Q: What does PET-OMat-S (machine-learned potential) give for Fe6RuGe (P4/mmm)?
A: The elastic constant C44 is 112.3 GPa, the νH is 0.266, the longitudinal sound velocity vl (polycrystalline) is 5.012 km s⁻¹, the polycrystalline transverse sound velocity is 2.831 km s⁻¹ and the elastic-constant Debye temperature TD is 409.3 K.

Q: What does HSE06+D3 give for triclinic C20H14N2 (No. 2) (under 3 GPa pressure)?
A: The average electron effective mass is 2.24 mₑ.

Task: estimate the HSE06 result for monoclinic Al2InGaN4 (No. 12) (same cell size and shape as ScInAl2N4).
Answer: calculated minimum direct energy gap 3.033 eV

Q: What does vdW-DF3-opt1 give for monoclinic Ge4SSe2Te (No. 10) (under 1.5 GPa pressure)?
A: The mean atomic volume is 21.9 Å³/atom.

Task: estimate the PBEsol result for tetragonal SrGeTe2 (No. 123) (same cell size and shape as CaGeTe2) (remark: doubtful).
Answer: harmonic mean of the directional hole effective masses 0.116 mₑ

Q: What does PBEsol+D3(BJ) give for CsHg2GaTe4 (I222) (on the lattice of CsHg2InTe4) (remark: doubtful: it relaxed to a cell whose proportions differ from the given one's by over 8%)?
A: The calculated bandgap energy is 0.58 eV.

Task: estimate the optPBE-vdW result for Ir3Co4Ni (P4mm).
Answer: N(E) within ~0.2 eV of EF 1.408 states/eV per atom, spin polarization near EF -18.25 % and maximum site-projected spin moment 1.700 μB

Task: estimate the r2SCAN result for Cu7Sn3 (C2/m).
Answer: N(E) within ~0.2 eV of EF 0.296 states/eV per atom